Calculated properties

## Si-site vacancy in the interface region of SiO2 on a 4H-SiC(11-20) substrate, in 4H-SiC at 0.7 Å from interface 1, a (3C, 1O)-coordinated site
TASK results
remark: one site in one model; a metastable level in HSE06; the defect moves or rebonds away from this site; includes a wider rearrangement of the stack; the same calculation in HSE06 missed its lab check
+1/0 trap level above the valence band edge of 4H-SiC: 2.89 eV

## an O vacancy near the interface of Al2O3 on 4H-SiC(0001), 0.8 Å into the amorphous Al2O3 from interface 1, the Si face, (0001), of 4H-SiC against Al2O3
r2SCAN results
remark: one site in one model; includes a wider rearrangement of the stack; a lower structure may be missing; the same calculation in HSE06 missed its lab check
+2/0 trap level above the valence band edge of 4H-SiC: 0.67 eV